Relaxed structures from a DFT study of a free-standing (010) film of 6 cation layers cut from non-polar orthorhombic (Pbcn) Hf0.5Zr0.5O2; indexed on a 4.9 × 5.7 × 5.2 Å cell, Hf and Zr in alternate planes, with 2 H2O taken up on each face per 26 Å² cell

They can include metastable forms, forms that only their symmetry keeps from distorting, and reference structures, such as a clean host or a free molecule. Many lattices were held, and may come from another functional. Learned potentials proposed many of the starting structures, and made any amorphous part.

A film (8 H, 6 Hf, 28 O and 6 Zr atoms), relaxed in r2SCAN+rVV10:
48
Lattice="4.9491 0 0 0 5.2088 0 0 0 31.8" pbc="T T F"
H 1.459 3.74 6.997
H 3.733 1.434 7.081
O 1.288 4.685 7.105
H 2.169 5.137 7.25
O 3.429 0.913 7.831
O 0.969 1.817 8.207
H 0.235 2.499 8.304
O 3.996 3.537 8.514
Hf 0.097 5.191 9.006
Zr 2.656 2.335 9.436
O 1.477 3.987 9.842
O 3.734 0.698 10.414
O 1.244 1.148 10.754
O 3.467 3.154 11.22
Hf 2.269 4.779 11.678
Zr 4.752 1.851 12.11
O 1.008 3.476 12.553
O 3.694 0.238 13.072
O 1.236 0.675 13.382
O 3.934 2.691 13.897
Hf 0.19 4.302 14.339
Zr 2.664 1.382 14.774
O 1.441 2.993 15.232
O 3.711 4.976 15.731
O 1.221 0.202 16.03
O 3.475 2.216 16.567
Hf 2.272 3.831 17
Zr 4.754 0.912 17.434
O 1.026 2.52 17.902
O 3.712 4.506 18.378
O 1.253 4.942 18.691
O 3.952 1.735 19.245
Hf 0.188 3.367 19.664
Zr 2.663 0.441 20.097
O 1.449 2.064 20.579
O 3.674 4.034 21
O 1.184 4.491 21.351
O 3.442 1.233 21.958
Hf 2.293 2.909 22.326
Zr 4.859 0.066 22.786
O 0.972 1.695 23.281
H 4.7 2.734 23.477
O 3.958 3.4 23.564
O 1.543 4.278 23.925
H 2.778 0.084 24.549
O 3.644 0.552 24.716
H 1.259 3.738 24.67
H 3.445 1.494 24.803
